1. amorphous SiO2 with 4.1 OH per nm², reaction O-[C3H9Si]* + SiH(NMe2)3 → O-SiH(NMe2)2* + [C3H9Si]NMe2 (SiH(NMe2)3 = tris(dimethylamino)silane) at a full inhibitor layer of (dimethylamino)trimethylsilane (bound by SiMe3(NMe2) + H* → SiC3H9* + C2H7N; 2.8 per nm²), 1.45 nm² cell: ωB97M-V//r2SCAN+rVV10 (remark: not checked against measurements; one patch of a glass that a learned potential made; the slab has a lower form) transition-state energy referenced to the reactants at infinite separation 1.85 eV, activation barrier relative to the adsorbed state 2.58 eV, reaction energy with the products still adsorbed, referenced to the separated reactants 1.25 eV, ΔE_rxn (separated reactants → separated products) -0.06 eV